Calculated properties

ordered MgGe0.5Si0.5N2 (space group Pmn2_1)
functional: r2SCAN meta-GGA
density: 3.83 g/cm³
energy above competing phases: 54 meV/atom
cohesive energy: 4.88 eV/atom

LiIn2AsTe2 (space group Cc), no spin
functional: r2SCAN meta-GGA
density: 4.97 g/cm³
cohesive energy: 2.91 eV/atom

Bi15PdSc16S48 (space group P1)
functional: r2SCAN meta-GGA
density: 4.81 g/cm³
energy above competing phases: 58 meV/atom
cohesive energy: 4.31 eV/atom

Na2CdSe2 (space group Ibam)
functional: r2SCAN+rVV10
density: 4.12 g/cm³
energy above competing phases: 39 meV/atom
cohesive energy: 2.84 eV/atom

ternary skutterudite Co2Sn3Se3
functional: r2SCAN meta-GGA
density: 7.11 g/cm³
energy above competing phases: -4 meV/atom
cohesive energy: 3.70 eV/atom

Ti16N15 (space group Im-3m), no spin
functional: r2SCAN meta-GGA
density: 5.35 g/cm³
cohesive energy: 6.63 eV/atom
states at Fermi level: 0.462 per eV per atom

TiGeTe6 (space group C2/m), no spin
functional: r2SCAN+rVV10
density: 6.18 g/cm³
cohesive energy: 3.34 eV/atom
lab value: TiGeTe6 (monoclinic): density 6.39 g/cm³ (single crystal, 113 K, X-ray density)

Bi16Ni7MoO48 (space group C2/m)
functional: r2SCAN+U
density: 8.29 g/cm³
energy above competing phases: 43 meV/atom
states at Fermi level: 0.06 per eV per atom

ammonium chloroplatinate ((NH4)2PtCl6) (space group Fm-3m)
functional: r2SCAN+rVV10
density: 3.21 g/cm³
energy above competing phases: 6 meV/atom
cohesive energy: 3.22 eV/atom
lab value: density 3.065 g/cm³ (cubic, 298 K)

Y2Bi (space group I4/mmm)
functional: r2SCAN meta-GGA
density: 7.19 g/cm³
energy above competing phases: 30 meV/atom
cohesive energy: 4.25 eV/atom
states at Fermi level: 0.79 per eV per atom

PtSi3P2 (space group P1)
functional: r2SCAN meta-GGA
density: 5.50 g/cm³
cohesive energy: 4.85 eV/atom

NbCrSi (space group P-62m)
functional: GGA-PBEsol
density: 7.00 g/cm³
energy above competing phases: 31 meV/atom
states at Fermi level: 0.55 per eV per atom
lab value: density 6.6 g/cm³ (Fe2P type, direct density measurement)